Simulation summary

amorphous phase of In-Ga-Zn-O with 2:1:2 cation stoichiometry, O atom (bonded to 1 In, 1 Ga and 2 Zn; 2.72 Å from the defect) at an O vacancy holding one H (charge -1; as H on metal; the missing O was bonded to 1 In, 1 Ga and 1 Zn; nearest metals Ga at 1.8 Å, Zn at 2.0 Å, In at 2.5 Å, Zn at 3.0 Å and Zn at 3.3 Å) by LAK on r²SCAN geometries (remark: such values missed their lab check; a learned potential made the glass; it may ionize in a larger cell; metals trap two of the electrons, and in HSE06 such forms are almost never as stable as charge +1; includes a lasting rearrangement of the glass) → quadrupole coupling C_Q of ¹⁷O -2.73 MHz